When Ag3TaSe3S (R3m) is calculated with r2SCAN and r2SCAN+rVV10, the refractive indices for light polarised (across c) is 2.237 and the refractive indices for light polarised (along c) is 2.265.
We ran DFT-r2SCAN on Lu7YO12 (I212121) and found that its refractive indices for light polarised (along a) is 1.965, its refractive indices for light polarised (along b) is 1.963 and its refractive indices for light polarised (along c) is 1.965.
We ran DFT-r2SCAN on Al₅As₂PSe₃ (Pmm2) and found that its refractive indices for light polarised (along a) is 2.567, its refractive indices for light polarised (along b) is 2.552 and its refractive indices for light polarised (along c) is 2.555.
We ran DFT-r2SCAN on NaNiIO₆ (P312) and found that its refractive indices for light polarised (across c) is 2.431 and its refractive indices for light polarised (along c) is 1.647.
We ran DFT-r2SCAN on 3R-ZrCl2 (R3m) and found that its refractive indices for light polarised (across c) is 3.379 and its refractive indices for light polarised (along c) is 1.929.
When BiGaTe (Cm) is calculated with DFT-r2SCAN, the refractive indices for light polarised (at θ = 48° from z and φ = 180° from x) is 2.962, the refractive indices for light polarised (at θ = 42° from z and φ = 0° from x) is 2.972 and the refractive indices for light polarised (along b) is 3.430.
We ran r2SCAN and r2SCAN+rVV10 on KNdSiS₄ (P2₁) and found that its refractive indices for light polarised (at θ = 3° from z and φ = 0° from x) is 1.940, its refractive indices for light polarised (along b) is 2.142 and its refractive indices for light polarised (at θ = 87° from z and φ = 180° from x) is 2.198.
We ran DFT-r2SCAN on Sn2SeS3 (Cm) and found that its refractive indices for light polarised (at θ = 62° from z and φ = 0° from x) is 2.380, its refractive indices for light polarised (along c) is 2.837 and its refractive indices for light polarised (along b) is 2.846.
When MgGa2Se4 (I-4) is calculated with DFT-r2SCAN, the refractive indices for light polarised (across c) is 2.409 and the refractive indices for light polarised (along c) is 2.474.
When Sr₂BiVO₆ (Cmc2₁) is calculated with DFT-r2SCAN, the refractive indices for light polarised (along a) is 1.852, the refractive indices for light polarised (along b) is 1.854 and the refractive indices for light polarised (along c) is 2.011.
We ran DFT-r2SCAN on calcium carbonate (CaCO₃) (P321) and found that its refractive indices for light polarised (across c) is 1.672 and its refractive indices for light polarised (along c) is 1.504. In the lab, CaCO3 (R-3c) shows a refractive index of 1.658 (single crystal, at 589.3 nm, in the basal plane, 300 K). In the lab, CaCO3 (calcite, R-3c) shows a refractive index of 1.486 (single crystal, at 589 nm, along c, typical value).
When AuAl₅Te₈ (P4̄2m) is calculated with r2SCAN and r2SCAN+rVV10, the refractive indices for light polarised (across c) is 2.815 and the refractive indices for light polarised (along c) is 2.876.
We ran DFT-r2SCAN on Ca4P2Te (I-42d) and found that its refractive indices for light polarised (across c) is 2.755 and its refractive indices for light polarised (along c) is 2.771.
When Hg2GeSe4 (I-4) is calculated with r2SCAN and r2SCAN+rVV10, the refractive indices for light polarised (across c) is 3.106 and the refractive indices for light polarised (along c) is 2.993.
When Hf₂ZrPt₄Sb₄ (I4̄2m) is calculated with DFT-r2SCAN, the refractive indices for light polarised (across c) is 3.973 and the refractive indices for light polarised (along c) is 3.904.
We ran DFT-r2SCAN on GeS2 (I-42d) and found that its refractive indices for light polarised (across c) is 2.290 and its refractive indices for light polarised (along c) is 2.336. Measurements on GeS2 (amorphous) find a refractive index of 2.2 (at 589 nm).
We ran r2SCAN and r2SCAN+rVV10 on Cu2Al2Te3Se (C2) and found that its refractive indices for light polarised (at θ = 27° from z and φ = 0° from x) is 2.865, its refractive indices for light polarised (along b) is 2.868 and its refractive indices for light polarised (at θ = 63° from z and φ = 180° from x) is 2.884.
We ran DFT-r2SCAN on Zr₂Pt₂GaBi (I4̄2d) and found that its refractive indices for light polarised (across c) is 4.204 and its refractive indices for light polarised (along c) is 4.215.
We ran r2SCAN and r2SCAN+rVV10 on MgAl2Se4 (I-4) and found that its refractive indices for light polarised (across c) is 2.222 and its refractive indices for light polarised (along c) is 2.255.
We ran DFT-r2SCAN on BiMgO2F (P4mm) and found that its refractive indices for light polarised (across c) is 2.039 and its refractive indices for light polarised (along c) is 1.758.
When SrNb₄O₁₁ (P6₃22) is calculated with DFT-r2SCAN, the refractive indices for light polarised (across c) is 2.332 and the refractive indices for light polarised (along c) is 2.404.
We ran r2SCAN and r2SCAN+rVV10 on ordered Cd₀.₅Zn₀.₅Te (Cm) and found that its refractive indices for light polarised (along b) is 2.729, its refractive indices for light polarised (at θ = 35° from z and φ = 180° from x) is 2.737 and its refractive indices for light polarised (at θ = 55° from z and φ = 0° from x) is 2.759.
When Mo₃Se₂S₄ (P3m1) is calculated with DFT-r2SCAN, the refractive indices for light polarised (across c) is 3.847 and the refractive indices for light polarised (along c) is 2.312.
When Rb₂HgSnTe₄ (I4̄2m) is calculated with DFT-r2SCAN, the refractive indices for light polarised (across c) is 2.530 and the refractive indices for light polarised (along c) is 3.106.
We ran DFT-r2SCAN on barium oxide chloride (Ba₄OCl₆) (P6₃mc) and found that its refractive indices for light polarised (across c) is 1.731 and its refractive indices for light polarised (along c) is 1.735.
We ran DFT-r2SCAN on K₂TiSi₃O₉ (R3) and found that its refractive indices for light polarised (across c) is 1.694 and its refractive indices for light polarised (along c) is 1.638.
We ran DFT-r2SCAN on molybdic anhydride (MoO₃) (R3c) and found that its refractive indices for light polarised (across c) is 2.362 and its refractive indices for light polarised (along c) is 2.127. As measured, MoO3 (Pnma) has a refractive index of 2.3.
When LaBiO₃ (R3c) is calculated with DFT-r2SCAN, the refractive indices for light polarised (across c) is 2.272 and the refractive indices for light polarised (along c) is 2.225.
We ran DFT-r2SCAN on C12H16AgBF4N4O2 (P-4) and found that its refractive indices for light polarised (across c) is 1.520 and its refractive indices for light polarised (along c) is 1.578.
We ran DFT-r2SCAN on LiSiBO₄ (I4̄) and found that its refractive indices for light polarised (across c) is 1.612 and its refractive indices for light polarised (along c) is 1.622.
When ZrSeS (P3m1) is calculated with DFT-r2SCAN, the refractive indices for light polarised (across c) is 3.384 and the refractive indices for light polarised (along c) is 2.374.
When SrMg₃SnN₄ (Cm) is calculated with DFT-r2SCAN, the refractive indices for light polarised (at θ = 68° from z and φ = 180° from x) is 2.376, the refractive indices for light polarised (along b) is 2.377 and the refractive indices for light polarised (at θ = 22° from z and φ = 0° from x) is 2.396.